TiCu2BaS4 (I222), under 3 GPa | DFT-PBEsol | conduction-band effective mass: 0.38 m₀